DFT results

Within DFT-PBEsol, VCo2Pb (Fm-3m) is found to have an enthalpy of formation of 0.27 eV per atom.
FeCo6Ge (P-6m2) was studied in DFT-HSE06 (remark: doubtful: it includes the strain energy of another functional's geometry), where its enthalpy of formation equals 0.03 eV per atom.